First-principles data

At the DFT-HSE06 level, Al2GaYN4 (Pmm2) (remark: without LO-TO splitting) shows an ω_max(Γ) of 731 cm⁻¹.

At the DFT-r2SCAN level, B2Al2PAs3 (Cm) shows a lowest zone-centre optic mode frequency (negative when imaginary) of 87.79 cm⁻¹.